Calculated properties

Within DFT-r2SCAN, CaMn2As2 (#164) (remark: not the ground state) is found to have a net magnetization of 1.96 μB/atom.